- CdMgS2 (R3m), +1.5% biaxial strain in the (0001) plane, other dimensions held: SevenNet-0 (machine-learned potential) strain energy per atom 4.169 meV per atom, direction-averaged in-plane stress σip (positive for tension) 1.751 GPa
- ordered Sn0.25Ge0.25Si0.5O2 (Pmmm, no. 47), +1.5% uniaxial strain along [010]: rigid-ion Morse (force field) strain energy per atom 2.120 meV per atom, uniaxial stress (+ tensile, − compressive) 4.710 GPa
- CuGaSSe (P3m1, no. 156), +0.5% biaxial strain in the (11-20) plane: PET-OMat-S (machine-learned potential) strain energy per atom 0.277 meV per atom, direction-averaged in-plane stress σip (positive for tension) 0.437 GPa
- cubic strontium fluoride (Fm-3m, no. 225), +0.5% biaxial strain in the (110) plane: PET-OMat-S (machine-learned potential) strain energy per atom 0.305 meV per atom, direction-averaged in-plane stress σip (positive for tension) 0.571 GPa
- MoO3 (Cmcm), +1.2% shear strain between [100] and [001]: rev-vdW-DF2 strain energy per atom 0.425 meV per atom, shearing stress (τ) 0.907 GPa
- ordered RuGe0.25Si0.75 (R3, no. 146), +2.4% uniaxial strain along [0001]: PET-OMat-S (machine-learned potential) strain energy per atom 6.387 meV per atom, uniaxial stress (+ tensile, − compressive) 6.184 GPa
- K2CdSiSe4 (I-4, no. 82), +0.5% uniaxial strain along [110]: GGA-PBE strain energy per atom -0.009 meV per atom, uniaxial stress (+ tensile, − compressive) -0.002 GPa
- ordered HfGe0.5Si0.5O4 (I-4, no. 82), -1.5% uniaxial strain along [100]: MACE-MPA-0 (machine-learned potential) strain energy per atom 2.231 meV per atom, uniaxial stress (+ tensile, − compressive) -4.609 GPa
- ordered W0.5Mo0.5S2 (P-6m2, no. 187), +2% biaxial strain in the (0001) plane, other dimensions held: LDA strain energy per atom 13.05 meV per atom, direction-averaged in-plane stress σip (positive for tension) 5.965 GPa
- Ga2AlN3 (P3m1), -1.5% biaxial strain in the (0001) plane: SevenNet-l3i5+D3(BJ) (machine-learned potential) strain energy per atom 6.749 meV per atom, direction-averaged in-plane stress σip (positive for tension) -6.669 GPa
- Ta2O5 (tantalum pentoxide) (Cmmm, no. 65), +3% uniaxial strain along [001], other dimensions held: RPBE strain energy per atom 24.45 meV per atom, uniaxial stress (+ tensile, − compressive) 17.60 GPa
- GeSb2S4 (R3m, no. 160), +0.75% biaxial strain in the (0001) plane: LDA strain energy per atom 0.896 meV per atom, direction-averaged in-plane stress σip (positive for tension) 0.840 GPa
- ordered In0.5Al0.5P0.5Sb0.5 (Pmm2, no. 25), +1.5% shear strain between [010] and [100]: MACE-MPA-0 (machine-learned potential) strain energy per atom 0.318 meV per atom, shearing stress (τ) 0.247 GPa
- ordered Ge0.625Si0.375 (P3m1, no. 156), -3.6% uniaxial strain along [0001]: GGA-PBEsol strain energy per atom 14.62 meV per atom, uniaxial stress (+ tensile, − compressive) -5.882 GPa
- zinc-blende GaAs (F-43m), +1.6% uniaxial strain along [110], other dimensions held: SevenNet-0 (machine-learned potential) strain energy per atom 1.795 meV per atom, uniaxial stress (+ tensile, − compressive) 1.493 GPa
- Ti3IrSi4 (Pm, no. 6), +1.6% biaxial strain in the (001) plane: PET-OMat-S (machine-learned potential) strain energy per atom 5.118 meV per atom, direction-averaged in-plane stress σip (positive for tension) 3.516 GPa
- orthorhombic tridymite (silica) (C222_1, no. 20), -1% biaxial strain in the (001) plane: MACE-MPA-0 (machine-learned potential) strain energy per atom 0.578 meV per atom, direction-averaged in-plane stress σip (positive for tension) -0.632 GPa
- PbAlS2F (P4/mmm, no. 123), +4.5% shear strain between [001] and [100]: PBE+D3 strain energy per atom 6.092 meV per atom, shearing stress (τ) 2.443 GPa
- YSc2In2N5 (R-3m, no. 166), -1% uniaxial strain along [1-100]: MACE-MPA-0+D3(BJ) (machine-learned potential) strain energy per atom 1.176 meV per atom, uniaxial stress (+ tensile, − compressive) -3.051 GPa
- Bi2SbSe3 (P3m1, no. 156), -1% biaxial strain in the (0001) plane: PBE+D3(BJ) strain energy per atom 1.442 meV per atom, direction-averaged in-plane stress σip (positive for tension) -0.813 GPa
- Ga3AlN3P (P3m1, no. 156), -0.75% biaxial strain in the (0001) plane: PET-MAD-S 1.6 (machine-learned potential) strain energy per atom 1.282 meV per atom, direction-averaged in-plane stress σip (positive for tension) -2.110 GPa
- GeSiCSn (P3m1, no. 156), +1.2% uniaxial strain along [0001]: MACE-MPA-0 (machine-learned potential) strain energy per atom 1.142 meV per atom, uniaxial stress (+ tensile, − compressive) 1.590 GPa
- LuYAl2O6 (R32, no. 155), +1% biaxial strain in the (10-10) plane: PET-MAD-S 1.6 (machine-learned potential) (remark: doubtful: the cells may differ in a second way, such as a distortion that only some of them made, so their differences needn't come from the stated change) strain energy per atom -0.154 meV per atom, direction-averaged in-plane stress σip (positive for tension) 2.373 GPa
- Ba3HfSn2O9 (P4/mmm), -3% biaxial strain in the (001) plane: GGA-PBE strain energy per atom 28.27 meV per atom, direction-averaged in-plane stress σip (positive for tension) -10.71 GPa